First-principles data

According to r2SCAN+rVV10, K3Os(SO2)(CN)4·H2O (P-1) has an electron eff. mass (16° off the (100) normal) of 50 m_e.

According to DFT-r2SCAN, intermetallic La2Co2Cu (Immm) has an average spin moment ms per Co site including the moments it induces of 1.12 μ_B.

At the DFT-r2SCAN level, intermetallic Pd8AlBi2 (C2/m) shows an average partial charge on palladium by Bader partitioning of -0.38 e, an average partial charge on aluminum by Bader partitioning of 1.88 e and an average partial charge on bismuth by Bader partitioning of 0.57 e.

According to DFT-r2SCAN, intermetallic Sc3ZrCo (C2/m) has a Fermi-level DOS projected onto Sc 3d orbitals (per eV per Sc atom) of 0.78, a Fermi-level DOS projected onto Zr 4d orbitals (per eV per Zr atom) of 1.41 and a Fermi-level DOS projected onto Co 3d orbitals (per eV per Co atom) of 0.22.

According to r2SCAN+rVV10, rubidium lead cadmium selenide (Rb2PbCd2Se4) (C2/m) has a cell volume per atom of 30.7 Å³/atom.

At the DFT-r2SCAN level, intermetallic Ba5Ag2Sn (I4/mcm) shows an average partial charge on barium by Bader partitioning of 0.99 e, an average partial charge on silver by Bader partitioning of -1.32 e and an average partial charge on tin by Bader partitioning of -2.24 e.

According to DFT-r2SCAN, LaAgAsF (P4/nmm) has a m* of holes parallel to the (001) plane of 0.22 m_e and a hole effective mass along c of 3.4 m_e.

At the DFT-r2SCAN level, cobalt ruthenium telluride (CoRuTe4) (P21/c) shows a density of states at the Fermi energy including spin-orbit interaction of 0.32 per eV per atom.

According to DFT-r2SCAN, francium strontium tantalum oxide (FrSr2Ta3O10) (P4/mmm) has a Ta–O nearest-neighbor distance of 1.77 Å, a Sr–O nearest-neighbor distance of 2.61 Å and a Fr–O nearest-neighbor distance of 3.26 Å.

According to r2SCAN+U, K2NaUCl6 (P21/c) has an EFG tensor eigenvalue Vzz for K of -0.81 ×10²¹ V/m², a potassium electric field gradient (EFG) asymmetry parameter of 0.79, a K NQCC (absolute value) of 1.19 MHz, a K NQR frequency ν_NQR (highest line) of 0.652 MHz, an EFG tensor eigenvalue Vzz for Na of 0.11 ×10²¹ V/m² and a sodium electric field gradient (EFG) asymmetry parameter of 0.59.

At the r2SCAN+rVV10 level, yttrium tin antimonide (Y4SnSb3) (Pm-3m) shows an electronic DOS at the Fermi energy of 0.29 per eV per atom.

According to DFT-r2SCAN, intermetallic Mg4PtZn3 (P4/mmm) has an energy width ΔE of the hyperbolic window of 0.00 eV and a mean imaginary part of the interband dielectric function from 800 to 2500 nm of 68.

According to r2SCAN+U, ZnMnF6 (P-31c) has an n-type DOS effective mass of 3.2 m_e, a conduction band effective density of states Nc at room temperature of 1.4e+20 cm^-3, a ΔE to next CB (same spin) of 0.07 eV, an energy offset to the CBM of the other spin channel of 0.98 eV, an effective mass of holes of 11 m_e and a valence band DOS mass of 13 m_e.

At the DFT-r2SCAN level, Ba2AlNpS6 (Fm-3m) shows a cell volume per atom of 24.4 Å³/atom.

At the r2SCAN+rVV10 level, CuPO4 (Cc) shows an electron mass 6° off the a-axis of 0.97 m_e, an electron mass 6° off the ab-plane normal of 6.5 m_e and a b-axis electron effective mass of 32 m_e.

At the DFT-r2SCAN level, Pt3Au2In8 (Cmmm) shows a heat of formation of -0.42 eV per atom.